DFT results

Calculations on the reaction O-W(NtBu)2(NMe2)* + H → O-W(NtBu)2* + HNMe2 (ligand's removal by a hydrogen atom; following O-H* + W(NtBu)2(NMe2)2 → O-W(NtBu)2(NMe2)* + HNMe2; the grafted W is bonded to one O of the surface) on α-cristobalite SiO₂(101) at a hydroxyl coverage of 4.9 nm⁻² (one OH per silanol Si) (1.63 nm² cell) with r²SCAN+rVV10 (remark: not checked against measurements; the surface has already gained unpaired spins) yield an adsorption energy E_ads of the reactant (negative = exothermic) of -0.97 eV.
Calculations on the etch step (*Ge)2(*GeH)Ge(OH) + HF(g) → (*Ge)(*GeH)GeF(OH) + *GeH (HF breaking the Ge-Ge back bond) on Ge(100)-(2×1), with one OH and one H on each dimer, and every OH on the same side of the row (at the Ge that starts bonded to O at 1.80, Ge at 2.44, Ge at 2.45 and Ge at 2.52 Å, whose 2.44 Å bond breaks, 1.28 nm² cell) with RPBE//r²SCAN+rVV10 (remark: not checked against measurements) yield an adsorption energy E_ads before reaction (negative = exothermic) of -0.45 eV and an E_rxn (product minus isolated reactants) of 0.37 eV.
Calculations on the etch step (*N)2(*NH)SiF + HF(g) → (*N)2SiF2···*NH2 (HF adding across the Si-N back bond (to *NH)) on β-Si3N4(0001) with 6.0 NH2 and 6.0 NH per nm² (1.50 nm² cell) with rev-vdW-DF2//r²SCAN+rVV10 (remark: not checked against measurements) yield an E_ads before reaction (negative = bound) of -0.74 eV, an energy change from the separated reactants to the product of 0.22 eV and an energy of reaction at the most stable site found, referenced to the separated reactants of 0.16 eV.